Calculated properties

According to HSE06 hybrid DFT, an ordinary Si-Si bond with an additional oxygen atom close to the interface between SiO2 and fully relaxed Si0.25Ge0.75(001) (0.7 Å into the Si0.25Ge0.75 from interface 2) (remark: one site in one model; one charge is only metastable; its rebonding leaves an atom further out short of a bond; this method missed its lab check) has an E_t − E_v (0/-1), Si0.25Ge0.75 of 2.57 eV, an E_t − E_v (0/-2), Si0.25Ge0.75 of 1.71 eV and an E_t − E_v (-1/-2), Si0.25Ge0.75 of 0.85 eV.